First-principles data

Q: What does PBEsol on HSE06 geometries give for La-site Cu (Cu<sub>La</sub>) in hexagonal La<sub>2</sub>O<sub>3</sub> [P-3m1] (charge -1, spin 1/2, about Cs symmetry, nucleus: Cu with 4 O at 1.93 to 2.12 Å and 2 La at 3.20 Å, part of the defect and with the most spin) (remark: not checked against measurements)?
A: The copper-63 quadrupolar coupling constant is 15.1 MHz.

Task: estimate the HSE06 result for Sn-site Cu (Cu<sub>Sn</sub>) in rutile SnO<sub>2</sub> [P4<sub>2</sub>/mnm] (charge 0, spin 3/2, about C2v symmetry, nucleus: Cu with 6 O at 1.92 to 2.08 Å, part of the defect and with the most spin) (remark: not checked against measurements; the ground state is unsure).
Answer: copper-63 quadrupolar coupling constant -14.7 MHz and EFG asymmetry parameter η 0.42

Task: estimate the DD-PBE0 on HSE06 geometries result for a pair made of Cu at an interstitial site and O-site N (Cu<sub>i</sub>–N<sub>O</sub>) in alpha-Al<sub>2</sub>O<sub>3</sub> [R-3c] (charge +2, spin 1, about C1 symmetry, nucleus: Cu with 5 O at 1.93 to 2.01 Å, 1 N at 1.94 Å and 2 Al at 2.26 to 2.28 Å, part of the defect and with the most spin) (remark: not checked against measurements).
Answer: copper-63 quadrupolar coupling constant 79.8 MHz